Simulation summary

compound & symmetry & system & method & remark & result \\
\hline
TiCaCl$_5$ & C2/c & - & r²SCAN & - & calculated VBM–CBM gap 0.82 eV \\
Nb4W & I4/m & - & PBEsol+DMFT & - & maximum dynamically screened moment of a d shell in the paramagnetic state 0.115 Bohr magnetons; largest unscreened (instantaneous) d-shell local moment 1.733 Bohr magnetons; mass enhancement factor 1.096 \\
Al$_5$Ni$_6$Si & Cmmm & - & r2SCAN+rVV10 & - & E$_{form}$ -0.64 eV per atom \\
Sn$_3$Fe$_3$Mn$_2$ & Pmmm & - & MACE-MPA-0 (machine-learned potential) & - & lowest optical phonon frequency at Γ (imaginary shown as negative) 45.55 cm^-1 \\
Fe$_5$Mn$_2$Ti & I4/mmm & (001) in-plane biaxial strain of +1.5% & SevenNet-l3i5 (machine-learned potential) & - & average volume per atom 11.6 A^3/atom \\
CdSiF$_6$ & R-3 & - & WC & - & elastic stiffness coefficient c$_{33}$ 62.03 GPa; elastic stiffness coefficient c$_{44}$ 31.65 GPa; ν (Hill average) 0.200; longitudinal acoustic velocity (polycrystalline average) 3.381 km s⁻¹; transverse sound velocity v$_t$ of the polycrystalline aggregate 2.071 km s⁻¹; θ$_D$ from elastic constants 298.1 K \\
PtNiF$_6$ & R-3 & - & HSE06 & doubtful & m$_e$* 2.32 mₑ \\
beta-O & - & - & r2SCAN+rVV10 & doubtful & m$_e$* 2.73 mₑ \\
TiCrSiC$_3$ & P3m1 & - & PET-OMat-S (machine-learned potential) & - & elastic stiffness coefficient c$_{44}$ 34.71 GPa; ν (Hill average) 0.335 \\
Au$_2$PtIn$_3$ & P4/mmm & - & HSE06 & - & calculated VBM–CBM gap 0.00 eV \\
C$_{26}$H$_{17}$F$_2$NO$_4$ & P-1 & external pressure of 6 GPa & rVV10 & - & lowest optical phonon frequency at Γ (imaginary shown as negative) 43.27 cm^-1 \\
W$_7$Nb & P4/mmm & - & OFR2 & - & average DOS within approximately ±0.2 eV of the Fermi level 0.368 states/eV per atom \\
ordered TiGe$_{0.4}$Si$_{0.6}$ & P2/m & - & WC & doubtful: it includes the strain energy of another functional's geometry & E$_{form}$ -0.55 eV per atom \\
Ru$_4$MnSi$_3$ & I4/mmm & - & MACE-MPA-0 (machine-learned potential) & - & average volume per atom 12.8 A^3/atom \\
RhPd$_3$La$_4$ & P-1 & P1 chemical order, 25% hetero-pairs & PBEsol & - & E$_{form}$ -0.76 eV per atom \\
SiGe & P63mc & - & GFN1-xTB (tight binding) & - & bulk modulus B$_0$ 76 GPa \\